Computed values

Sc4CuZn (space group P4/mmm) / DFT (r2SCAN) / magnetic polarization J 0.22 T / spin polarization ratio at the Fermi level 25 %
monoclinic CaAl3AmO7 (space group P2_1, No. 4) / DFT (r2SCAN) / magnetic polarization J 0.46 T